First-principles data

1. BaAs2Te2S2 (P-1): r2SCANh net spin moment 0.00 μB per atom
2. AuCaZn (Pnma): BEEF-vdW net spin moment 0.00 μB per atom
3. As₂BaCu₂ (I4/mmm): DFT-LDA net spin moment 0.00 μB per atom
4. Hf₃Nb₄Pt (P4mm): r2SCAN meta-GGA (remark: the magnetic order is undecided) net spin moment 0.00 μB per atom
5. Ba₃S₄Sn (R3m): r2SCAN+rVV10 net spin moment 0.00 μB per atom
6. H₆PdSr₂ (Fmmm): r2SCAN meta-GGA net spin moment 0.00 μB per atom
7. InSeBr (P21/m): r2SCAN+rVV10 net spin moment 0.00 μB per atom
8. PdBi (Cmcm): DFT (PBE) net spin moment 0.00 μB per atom
9. CrNaO₆V (P3): r2SCAN meta-GGA net spin moment 0.00 μB per atom
10. inverse perovskite AlNSc₃: r2SCAN meta-GGA net spin moment 0.00 μB per atom
11. CMgO₆Re (P-1): r2SCAN meta-GGA net spin moment 0.00 μB per atom
12. As₂Ba₄Ge₃Li₃ (Pmm2): DFT (PBEsol) net spin moment 0.00 μB per atom
13. LaAcO3 (P3m1): r2SCAN meta-GGA net spin moment 0.00 μB per atom
14. NbOBr2 (C2): r2SCAN+D4 net spin moment 0.00 μB per atom
15. B₄CZr₃ (P6₃/mmc): r2SCAN meta-GGA net spin moment 0.00 μB per atom
16. Cu₂F₃O (P-1): r2SCAN meta-GGA net spin moment 0.17 μB per atom